Computed values

## SiBr4 adsorbed on bare NiAl(110), coverage 1.08 per nm², intact
r²SCAN+rVV10 results
remark: at best metastable, as a reacted form is lower in r2SCAN+rVV10
minimum nonbonded Br(ads)···Al(surf) distance: 3.70 Å
largest-magnitude change in Br-Si bond length on adsorption (signed): 0.006 Å